Calculated properties

hafnium oxide HfO$_{2}$ [Pca2$_{1}$, no. 29], hydrogen–hydrogen complex (H$_{i}$–H$_{i}$)
functional: HSE06
metastable (1+/2+) CTL above the VBM: 5.29 eV
metastable (1+/2+) CTL below the CBM: 0.79 eV
metastable (0/1+) CTL above the VBM: 2.37 eV
metastable (0/1+) CTL below the CBM: 3.71 eV
metastable (1-/0) CTL above the VBM: 5.88 eV
metastable (1-/0) CTL below the CBM: 0.21 eV